## the reaction SiCl3OH* → SiCl3* + OH* on Si-terminated Mo5Si3(110)
rev-vdW-DF2 results
remark: this method missed its lab check; the saddle is mainly another motion than the bond's breaking
activation energy from the adsorbed reactant: 0.69 eV
E_TS relative to the gas-phase reactant: 0.20 eV

## rutile TiO2 [P42/mnm], interstitial B
r2SCAN with HSE06 band edges + a polaron self-interaction correction results
remark: a lower state may be missing; such peaks were too low in GaN
PL peak position for radiative hole capture by the +2 charge state: 2.52 eV

## atomic N adsorbed on Si-terminated IrSi(011) (axes b < a < c)
rev-vdW-DF2 results
remark: this method missed its lab check
formation energy with NH3(g) and H2(g) as reference states: 1.55 eV

## freestanding (100)-oriented film of θ-phase Al2O3 (C2/m, 3 cation layers thick), pristine surface, indexed using lattice parameters 11.8, 2.9 and 5.6 Å
r2SCAN+rVV10 results
remark: not checked against measurements
effective coordination number in cation layer 1, counted from the surface with the higher vacuum level: 4.2
effective coordination number in cation layer 2, counted from the surface with the higher vacuum level: 4.9
effective coordination number in cation layer 3, counted from the surface with the higher vacuum level: 4.5

## acetic acid adsorbed on bare In0.5Ga0.5As(110), coverage 0.69 per nm², intact
HSE06-D3//r2SCAN+rVV10 results
remark: the same calculation in r2SCAN+rVV10 missed its lab check; the alloy is an ordered stand-in
E_slab+ads − E_slab − E_ads,free: -1.06 eV

## bare Co(0001) slab, surface Co atom (bonded to H and 9 Co; level with the adsorbate-free surface's top heavy atom; one of 2 alike) beside reacted B2H6 (split into B2H5 (on Co) and H (on Co)), surface coverage 1.19 nm⁻²
r2SCAN on r2SCAN+rVV10 geometries results
remark: other products may be lower
ground-state partial charge on Co from Bader analysis: 0.07 e
Bader charge on Co in the core-hole state, including the charge of the hole: -0.05 e
local spin magnetic moment on Co in the ground state: 1.81 μB
Co local magnetic moment (spin part, with core hole): 0.46 μB

## the reaction SiBr3N(CH3)2* → N(CH3)2* + SiBr3* on Si-terminated hexagonal MoSi2(10-11)
rev-vdW-DF2 results
remark: not checked against measurements; the surface itself rearranges
ΔE_r (each adsorbed species calculated separately): -0.70 eV

## Cu [Fm-3m], N-O pair (interstitial N and interstitial O), 108-site supercell, 2.67 Å apart, sharing 2 host neighbours, N beside 6 Cu, O beside 6 Cu
r²SCAN results
relaxation volume change ΔV_rel on pairing: -0.6 Å^3
maximum host-atom displacement: 0.25 Å
partial charge on nitrogen from Bader analysis: -1.20 e
shortest N-Cu interatomic distance: 1.91 Å
partial charge on oxygen from Bader analysis: -1.14 e
shortest O-Cu interatomic distance: 1.94 Å

## single gas-phase pair of neutral B and K atoms, lowest-energy state found, zero impact parameter, as a function of c.m. collision energy
scalar-relativistic MP2 results
remark: not checked against measurements
r_min at 1 eV: 1.895 Å
r_min at 3 eV: 1.646 Å
r_min at 10 eV: 1.271 Å
r_min at 30 eV: 0.994 Å
r_min at 100 eV: 0.733 Å
r_min at 300 eV: 0.4904 Å

## amorphous InGaZnO4 quenched at 3 K/ps, Zn atom (bonded to 4 O at 1.89 to 2.09 Å), defect-free, melt-quenched sample 2
LAK on r2SCAN geometries results
remark: such values missed their lab check; a learned potential made the glass
zinc-67 quadrupolar coupling C_Q: 21.6 MHz

## polar Pca2₁ HfO2 with cation-site Sc and anion-site F fractions of 12.5% and 6.25% respectively, stress-free, Hf28Sc4O60F4 SQS supercell, one configuration
GGA-PBEsol results
remark: not checked against measurements
unit-cell parameter a: 5.224 Å
b-axis lattice constant: 5.017 Å
cell length c: 5.054 Å

## wz-AlN with a cation-site Er concentration of 25%, stress-free, Al36Er12N48 SQS supercell, one configuration
r²SCAN results
piezoelectrically stiffened longitudinal sound velocity along the c axis: 7.49 km s⁻¹

## gadolinium-doped tetragonal Hf0.5Zr0.5O2 (space group P42/nmc) with Gd on 12.5% of its cation sites and compensating vacancies on 3.12% of its O sites, stress-free, Hf14Zr14Gd4O62 SQS supercell, one configuration
DFT-LDA results
remark: the same calculation in r2SCAN+rVV10 missed its lab check; the tetragonal cell is distorted, and is tetragonal only on average; nearer to cubic than to tetragonal
ΔE relative to the polar Pca2_1 phase: -40.3 meV per formula unit

## amorphous HfO2 with 6.7 OH per nm², bis(cyclopentadienyl)dimethylhafnium adsorbed on a full inhibitor layer of aniline (bound by aniline + OH* → C6H6N* + H2O; 4.2 per nm²), 1.19 nm² cell, gas at 10 Pa
transition-state theory on HSE06-D3(BJ)//r2SCAN+rVV10 results
remark: not checked against measurements; one patch of a glass that a learned potential made; with estimated vibrations
log10(equilibrium coverage) of the molecularly adsorbed species at 250 °C, as a fraction of sites and with reactions neglected: -7.9

## 10-cation-layer free-standing (110) slab of NaCl-type MgO (Fm-3m), 2×2 cell, with 2 × (O replaced by 2 F) on each face per 50 Å² cell
r2SCAN+rVV10 results
remark: not checked against measurements
mean bond length of surface fluorine with 2 cation neighbours: 1.88 Å
mean Bader charge of 2-coordinate fluorine at the surface: -0.86 e
mean bond length of surface fluorine with 4 cation neighbours: 2.14 Å
mean Bader charge of 4-coordinate fluorine at the surface: -0.90 e
mean bond length of surface oxygen with 4 cation neighbours: 1.95 Å
mean Bader charge of 4-coordinate oxygen at the surface: -1.61 e

## 4H-SiC, substitutional F impurity at the C site, 4H phase, q = -1, C lattice site with 4 C–Si distances of 1.88–1.90 Å
r²SCAN results
remark: such values missed their lab check; the frozen core may make Si's shifts 10 to 20% too large
initial-state chemical shift of the silicon 2p binding energy for one atom 1.6 Å from the centre of the defect, referenced to the perfect lattice: 0.37 eV
Si 2p binding energy shift from the defect-free crystal in the initial-state approximation, for one atom 2.4 Å from the defect centre (lower value of 2 site types at this distance): -0.26 eV
initial-state Si 2p core-level shift (CLS, binding-energy scale) from pristine bulk for one atom in the shell 2.4 Å from the defect center, higher in value of the shell's 2 site classes: -0.17 eV
initial-state chemical shift of the silicon 2p binding energy for one atom 2.5 Å from the centre of the defect, referenced to the perfect lattice: -1.06 eV
ΔE_B(Si 2p) relative to the perfect crystal (initial state, mean of 2 atoms 3.0 Å from the defect centre): -0.30 eV
initial-state chemical shift of the silicon 2p binding energy for one atom 3.3 Å from the centre of the defect, referenced to the perfect lattice: -0.17 eV

## wurtzite AlN, vacant N site, charge +2, spin 1/2, about C3v symmetry, nucleus: Al with 4 N at 1.86 to 1.93 Å, 5.1 Å from the atom with the most spin, mean of 3 alike
HSE results
remark: the isotropic part lacks core polarization
²⁷Al Fermi contact coupling A_iso: 2.85 MHz
axial hyperfine coupling constant b of ²⁷Al with A∥ = a + 2b: 0.42 MHz

## Si(100)(2×1) with 0.5 ML OH and 0.5 ML H paired on each dimer, with OH confined to one side of the row, C atom (in C4F5; bonded to 2 F and C; 1.9 Å above the adsorbate-free surface's top heavy atom) of reacted hexafluorobutadiene (split into C4F5 (on Si) and F (on Si)), surface coverage 0.85 nm⁻²
HSE06 ΔSCF on r2SCAN+rVV10 geometries results
remark: not checked against measurements; other products may be lower; less sure, as electrons probably drifted into a level that the hole pulls down
chemical shift ΔE_b of the carbon 1s binding energy relative to carbon bonded to 2 fluorine atoms and to carbon in C4F6 vapour: -2.29 eV

## cyclic C(CH2CH3)CCHCHCH adsorbed on the Ru(10-15) surface
rev-vdW-DF2 results
net Bader charge of the adsorbate: -0.71 e
Δφ on adsorption at 1.35 nm² per adsorbate: -0.59 eV
maximum harmonic vibrational wavenumber of the adsorbate: 3042 1/cm

## *CH3CH2CH2C → *CH3CH2CHC + *H over Ir(111)
RPBE//rev-vdW-DF2 results
remark: not checked against measurements
ΔE_r (each adsorbed species calculated separately): 0.30 eV

## solid Al(PMe3)Cl3, molecular crystal, sp. gr. P21/m, Z(primitive) = 2
rev-vdW-DF2 results
remark: this method missed its lab check on differences between like compounds; probably too high, as the crystal has no thermal expansion or disorder
molar sublimation entropy Δ_subS_m(298 K, 1 bar): 204 J/(mol K)

## LaPd2Si2 [I4/mmm]
LAK results
remark: not checked against measurements
Sharvin conductance per unit area through the (001) plane: 0.734 ×10¹⁵ S/m²
Sharvin conductance per unit area through the (100) plane: 0.524 ×10¹⁵ S/m²
Sharvin conductance per unit area through the (110) plane: 0.511 ×10¹⁵ S/m²
Sharvin conductance per unit area through the (101) plane: 0.583 ×10¹⁵ S/m²
Sharvin conductance per unit area through the (111) plane: 0.542 ×10¹⁵ S/m²
⟨G/A⟩ in the ballistic limit, averaged over all plane normals: 0.613 ×10¹⁵ S/m²

## aqueous cleavage of the Si-O bond of Si(OSiH3)2(SiH3)-OSiH3 (a cluster model of silicon's native oxide) by HF, 3 additional explicit water molecules, 1 M etchant, associative mechanism
LC-ωPBE-D3(BJ)/SMD//B3LYP-D4 results
remark: this method missed its lab check; the change with temperature is unreliable
per-bond log10 TST rate (rate in s⁻¹) for 1 M etchant at T = 80 °C: 2.2

## wurtzite AlN alloyed with Zn and Ti at 8.33% and 8.33% of the cation sites, respectively, (0001)-oriented film at +2% biaxial strain, single Al40Zn4Ti4N48 special quasirandom structure
r2SCAN+rVV10 results
remark: not checked against measurements
static dielectric constant perpendicular to c at fixed strain: 9.15
ε_33^S (static): 12.33